| formula | case | theory | remark | out-of-plane d33,f of a substrate-clamped film [pm/V] |
|---|---|---|---|---|
| polar orthorhombic (Pca21) HfO2 with Ba on 6.25% of the cation sites and compensating vacancies on 3.12% of the O sites | (001) film at 0% biaxial strain, one quasi-random Hf30Ba2O62 cell, single domain, axis 1 the long one and 3 along the polarization as counted from fluorite | r²SCAN | not checked against measurements | -3.94 |